SnPo (F-43m), (110) surface, 7.6 Å film | DFT (r2SCAN) | surface energy per unit area: 0.09 J/m²
NaCr<sub>3</sub>O<sub>8</sub> (No. 12), P substitutional on O (P<sub>O</sub>) (site 3 of 3), site fraction 1/24 | DFT (r2SCAN) (remark: doubtful) | ΔE<sub>sub</sub>: 5.11 eV
(010) RbTlAu<sub>2</sub>I<sub>4</sub> surface (No. 23), 4.3 Å thick film | DFT (r2SCAN) | mean distance to the closest neighbouring atom: 2.835 angstrom | vertical distance between the film's topmost and bottommost nuclei: 3.343 angstrom | minimum interatomic distance: 2.581 angstrom
(10-10) Hf<sub>6</sub>Sn<sub>2</sub>Ge surface (No. 189), 19.6 Å thick film | optB88-vdW | electronic density of states near the Fermi level (within about 0.2 eV): 0.642 states/eV per atom
(100) Ti<sub>3</sub>MoN<sub>2</sub> surface (No. 12), 4.2 Å thick film | hybrid DFT (HSE06) | work function: 3.05 eV
PbSnTe2 (Amm2), Sb substituting for Sn, 1 in 6 | rev-vdW-DF2 (remark: doubtful) | ΔE<sub>sub</sub>: 0.64 eV
(110) HfTi<sub>3</sub>C<sub>2</sub>N<sub>2</sub> surface (No. 99), 8.7 Å thick film | hybrid DFT (HSE06) | electronic density of states near the Fermi level (within about 0.2 eV): 0.166 states/eV per atom
(100) ScMn<sub>2</sub>Al<sub>5</sub> surface (No. 139), 7.8 Å thick film | DFT (r2SCAN) | work function: 4.27 eV
Ca<sub>2</sub>PdIn (No. 123), Cd substitutional on In (Cd<sub>In</sub>), site fraction 1/8 | DFT (r2SCAN) | lattice volume change on a per-atom basis: -0.260 %
(001) VW<sub>5</sub>Mo<sub>6</sub> surface (No. 71), 6.6 Å thick film | HISS | calculated band gap E<sub>g</sub>: 0.00 eV
(11-20) SnHgS<sub>2</sub> surface (No. 166), 7.3 Å thick film | rMS-RPBEl (remark: doubtful: it includes the strain energy of another functional's geometry) | surface energy per unit area: 0.08 J/m²
Ti<sub>6</sub>CoS<sub>2</sub> (No. 189) | vdW-DF-cx (remark: doubtful: it includes the strain energy of another functional's geometry) | ΔE<sub>f</sub>: -0.95 eV/atom